KRb3F2Cl2 (space group Pm); PBE+D3(BJ) (remark: doubtful: the cell and its end members may not have kept one structure); mixing enthalpy with respect to Pma2 Rb<sub>2</sub>FCl and Pma2 K<sub>2</sub>FCl: 12.15 meV/atom